{"compound": "hydrogen at the Σ13 (510)[001] symmetric tilt boundary of body-centered cubic W", "system": "1 solute atom per 0.77 nm²", "method": "DFT (r2SCAN)", "remark": "this method missed its lab check", "segregation energy at the most stable site, relative to an interstitial site in bulk W (negative = favorable segregation) [eV]": -1.24}